Calculated properties

At the r2SCAN level, tetragonal CrCo8 (I4/mmm, #139) (remark: doubtful: the cell isn't fully relaxed) shows a mean density of states in a window of roughly ±0.2 eV centred on EF of 0.839 states/eV per atom, a spin polarization near EF of -9.44 % and a largest local spin magnetic moment μ_spin of 2.372 μB.
At the PBEsol level, orthorhombic Pd5Tl (Cmmm, #65) shows a mean density of states in a window of roughly ±0.2 eV centred on EF of 0.976 states/eV per atom, a VRH shear modulus G of 47.92 GPa, an isotropic Young's modulus in the Voigt–Reuss–Hill (VRH) scheme of 131.9 GPa, a Poisson's ratio (Hill) of 0.376, a longitudinal sound speed in the polycrystalline material of 4.290 km s⁻¹ and a shear sound speed (polycrystalline) of 1.912 km s⁻¹.
At the mBEEF level, cubic TiAl3 (under biaxial strain of +1% in the (001) plane, other dimensions fixed) shows a mean density of states in a window of roughly ±0.2 eV centred on EF of 0.557 states/eV per atom, a mean magnitude of the group velocity on the Fermi surface of 5.325 10⁵ m/s, a strain energy of 5.557 meV per atom and an average in-plane stress (σxx + σyy)/2 (tensile > 0) of 3.027 GPa.
According to r²SCAN+D3(BJ), cubic Hf3Sb (Pm-3n, #223) has a mean density of states in a window of roughly ±0.2 eV centred on EF of 1.093 states/eV per atom.
At the PBEsol level, orthorhombic Nb2VB4 (Immm, #71) shows a mean density of states in a window of roughly ±0.2 eV centred on EF of 0.370 states/eV per atom, a VRH shear modulus G of 213.0 GPa, an isotropic Young's modulus in the Voigt–Reuss–Hill (VRH) scheme of 510.6 GPa, a Poisson's ratio (Hill) of 0.199, a longitudinal sound speed in the polycrystalline material of 9.119 km s⁻¹ and a shear sound speed (polycrystalline) of 5.591 km s⁻¹.
At the rVV10 level, monoclinic La4AsPBr4 (C2/m, #12) shows a mean density of states in a window of roughly ±0.2 eV centred on EF of 0.377 states/eV per atom.
At the LDA level, SrLaCu2Sb2 (P-3m1) shows a mean density of states in a window of roughly ±0.2 eV centred on EF of 0.371 states/eV per atom.
According to r2SCAN, tetragonal Ta3In (P4/mmm, #123) has a mean density of states in a window of roughly ±0.2 eV centred on EF of 0.528 states/eV per atom, a mean magnitude of the group velocity on the Fermi surface of 4.021 10⁵ m/s, an orientationally averaged unscreened plasma frequency of 3.839 eV, an unscreened plasma energy in the basal plane of 4.166 eV, a free-carrier plasma energy in the c direction of 3.083 eV and a bulk resistivity × MFP, directional mean of 16.98 10⁻¹⁶ Ω m².
According to LDA, tetragonal Mg3Cu2In (P4/mmm, #123) has a mean density of states in a window of roughly ±0.2 eV centred on EF of 0.299 states/eV per atom.
At the MS-B86bl level, monoclinic Mg2ScPd2 (C2/m, #12) (ε_[001] = +0.8%, uniaxial) shows a mean density of states in a window of roughly ±0.2 eV centred on EF of 0.490 states/eV per atom, a strain energy of 0.089 meV per atom and a σ (uniaxial, tension positive) of 0.162 GPa.
According to LDA, orthorhombic Sc3NiCu2 (Cmmm, #65) (under an applied pressure of 4 GPa) has a mean density of states in a window of roughly ±0.2 eV centred on EF of 0.699 states/eV per atom.
At the PBEsol level, VIr2Rh (P4/mmm) (-1% biaxial strain in the (110) plane) shows a mean density of states in a window of roughly ±0.2 eV centred on EF of 0.528 states/eV per atom, a mean magnitude of the group velocity on the Fermi surface of 4.949 10⁵ m/s, a strain energy of 6.316 meV per atom and an average in-plane stress (σxx + σyy)/2 (tensile > 0) of -7.626 GPa.